r2SCAN+rVV10 predicts that BeHg4Se8Zn3 (space group No. 1) has a volume of 24.6 A^3/atom.
DFT-r2SCAN predicts that Ir2K6O9 (space group No. 8) has a crystal density of 4.21 g/cm3, an energy relative to competing phases of 20 meV/atom and an atomization energy per atom of 3.98 eV atom⁻¹.